Computed values

| Compound | Space group | System | Method | Result |
|---|---|---|---|---|
| orthorhombic YCoB4 | Pbam | - | DFT (r2SCAN) | density 5.56 g/cm³; energy above competing phases -16 meV/atom; cohesive energy 6.18 eV/atom; states at Fermi level 0.06 per eV per atom |
| tetragonal ordered SrBiI0.5Br0.5 | P4mm | - | DFT (r2SCAN) | least plasma energy over polarisations 0.37 eV; share of sunlight that a flat surface absorbs 40 %; plasmonic quality −ε1/ε2 at 633 nm 0.87; reflectance at 633 nm 68 %; transmittance of daylight through a film 10 nm thick 84 % |
| monoclinic Rb2Po2O5 | P21/c | - | hybrid DFT (HSE06) | theoretical least direct gap 2.07 eV |
| monoclinic Sb2SiS2F6 | C2 | - | r2SCAN+rVV10 | theoretical Kane energy of the transition across the least direct gap 0.10 eV |
| monoclinic Zr3F11 | C2 | - | DFT (r2SCAN) | density 4.37 g/cm³; cohesive energy 5.81 eV/atom |
| PbLa2S4 | I-42d | - | hybrid DFT (HSE06) | theoretical least direct gap 3.07 eV; density 6.02 g/cm³; energy above competing phases 17 meV/atom |
| trigonal ZnGeP2O7 | P3 | - | hybrid DFT (HSE06) | theoretical least direct gap 6.18 eV |
| orthorhombic Rb3AuPb4 | Imm2 | - | hybrid DFT (HSE06) | theoretical least direct gap 0.50 eV |
| hexagonal InMoS2 | P-6m2 | - | DFT-PBEsol | energy of formation -0.7 eV per atom |
| hexagonal RbHTe | P63mc | - | DFT (r2SCAN) | volume 36 Å³ per atom |
| orthorhombic BaSn | Cmcm | - | DFT (r2SCAN) | density 5.32 g/cm³; energy above competing phases -60 meV/atom; cohesive energy 3.50 eV/atom; states at Fermi level 0.25 per eV per atom |
| MgTiO(PO4)F | P212121 | - | DFT (r2SCAN) | highest zone-centre line's slope with pressure 3.78 cm⁻¹ per GPa; highest zone-centre line's Grüneisen parameter 0.35; highest Raman-active line's slope with pressure 3.78 cm⁻¹ per GPa; bulk modulus under hydrostatic pressure 102 GPa; highest vibration at Γ, without the longitudinal shift 1098 cm⁻¹ |
| Cs2KCoF6 | Fm-3m | - | r2SCAN+rVV10 | theoretical band gap 2.6 eV |
| cubic Li3Si | Fm-3m | - | DFT (r2SCAN) | volume 15 Å³ per atom |
| KTaMoO6 | R3m | - | DFT (LDA) | net moment 0.0 μB per atom |
| Th4SbTe3 | Pm-3m | wavelength: 800, thickness: 10 | DFT-PBEsol | yellowness b* -3; chroma C* 8; share of sunlight that a flat surface absorbs 45 %; transmittance of daylight through a film 10 nm thick 56 %; width of the hyperbolic range of photon energy 0.00 eV; contrast of the reflectance between polarisations at 800 nm 0 points |